Computed values

reaction Ru(tmm)(CO)3* + O* → Ru(tmm)(CO)2* + CO2* on Ru(10-15), tmm: trimethylenemethane
functional: r²SCAN+rVV10//rev-vdW-DF2
remark: this method puts whole depositions too far uphill
reaction energy at infinite separation of the adsorbed species: -0.14 eV

CCN* dissociation to C2* + N* on the NiSi(111) surface exposing both Ni and Si
functional: RPBE//rev-vdW-DF2
remark: not checked against measurements
reaction energy at infinite separation of the adsorbed species: 0.23 eV

reaction Rh(acac)3* → Rh(acac)2* + acac* on Al/Rh-terminated RhAl(110), acac: acetylacetonate
functional: rev-vdW-DF2
remark: this method puts whole depositions too far uphill
reaction energy at infinite separation of the adsorbed species: -2.43 eV

Cu native-oxide surrogate, Cu₂O(100) with 5.6 bridging OH per square nanometer, reaction HfCp(OMe)3 → Hf(C5H5)(OMe)2* + OMe* (with one of the surface's OH pulled off it and onto the Hf, so that the unit has no bond to the surface; HfCp(OMe)3 = (cyclopentadienyl)trimethoxohafnium), 1.43 nm² cell
functional: rev-vdW-DF2//r²SCAN+rVV10
remark: not checked against measurements; a product has no bond to the surface, and might desorb
adsorbed-product state energy with respect to the isolated reactants: -0.95 eV

the reaction C2H5* → C2H4* + H* on Mo(110)
functional: optB88-vdW//rev-vdW-DF2
remark: not checked against measurements
reaction energy at infinite separation of the adsorbed species: -0.51 eV

the reaction Ta(CH3C(CH2)(CH3)N)(N(CH3)2)3* → Ta(N(CH3)2)3* + CH3C(CH2)(CH3)N* on Si-terminated TaSi2(10-12)
functional: optB88-vdW//rev-vdW-DF2
remark: this method puts whole depositions too far uphill
reaction energy at infinite separation of the adsorbed species: -1.33 eV

MoSi₂(101̄1) surface reaction SiHI* → SiH* + I* (hexagonal crystal structure, Si-terminated slab)
functional: RPBE//rev-vdW-DF2
remark: not checked against measurements; the surface itself rearranges
reaction energy at infinite separation of the adsorbed species: -0.58 eV

amorphous Si3N4 with 4.3 NH2 and 4.3 NH per nm², reaction N-H* + MoO2Cl2 → N-MoO2Cl* + HCl at a full inhibitor layer of benzenethiol (bound by PhSH + NH2* → C6H5S* + NH3; 3.4 per nm²), less one molecule per cell,, 1.16 nm² cell
functional: HSE06-D3(BJ)//r²SCAN+rVV10
remark: not checked against measurements; its edge-sharing tetrahedra may be unusually reactive; one patch of a glass that a learned potential made; other bonds change too; the slab has a lower form
adsorbed-product state energy with respect to the isolated reactants: -0.89 eV
ΔEr for non-interacting reactants going to non-interacting products: -0.12 eV

reaction NH2* → NH* + H* on Si-terminated ZrSi2(021) (axes c < a < b)
functional: RPBE//rev-vdW-DF2
remark: not checked against measurements
reaction energy at infinite separation of the adsorbed species: 0.07 eV

otherwise hydrogen-terminated 4H-SiC(0001) surface with steps one bilayer high, reaction SiH2Cl* + H* → SiH2* + HCl(g) (elimination from an adsorbed fragment; the group's Cl leaves with the other site's H) at an atom of a step's edge and the lower terrace's nearest (C-SiH2Cl and Si-H), 2.62 nm² cell
functional: ωB97M-V//r²SCAN+rVV10 with a CCSD(T) cluster correction
remark: not checked against measurements; the reference surface relaxed to a lower form
reaction energy to the separated products: 1.61 eV
reaction energy to the adsorbed products, before desorption: 1.46 eV
desorption energy of the gaseous product: 0.16 eV

dissociation of adsorbed SiFI₃ into SiI₃* and F* on Si-terminated C54 TiSi₂(111)
functional: RPBE//rev-vdW-DF2
remark: not checked against measurements
reaction energy at infinite separation of the adsorbed species: -0.65 eV

RuH(PF₃)₃* → RuH(PF₃)₂* + PF₃* on Al-terminated RuAl(100)
functional: RPBE//rev-vdW-DF2
remark: this method puts whole depositions too far uphill; an adsorbate has partly split
reaction energy at infinite separation of the adsorbed species: -1.09 eV

the reaction NbI2* + H* → NbI* + HI* on Si-terminated NbSi2(10-12)
functional: RPBE//rev-vdW-DF2
remark: this method puts whole depositions too far uphill; the surface itself rearranges
reaction energy at infinite separation of the adsorbed species: 1.25 eV

CH₃F* dissociation to CH₃* + F* on the CoAl(110) surface exposing both Al and Co
functional: optB88-vdW//rev-vdW-DF2
remark: not checked against measurements
reaction energy at infinite separation of the adsorbed species: -1.54 eV

H-capped silicon (100)-(2×1) surface, one H on each atom of the dimers, reaction Si-H* + MoO2Br2 → Si-(MoO2Br2·H)*, 1.18 nm² cell
functional: optB88-vdW//r²SCAN+rVV10
remark: not checked against measurements
adsorbed-product state energy with respect to the isolated reactants: -0.73 eV

reaction CH₃NC(CH₃)NCH* + O* → CH₃NC(CH₃)NC* + OH* on the Cu(111) surface
functional: r²SCAN+rVV10//rev-vdW-DF2
remark: not checked against measurements
reaction energy at infinite separation of the adsorbed species: -0.38 eV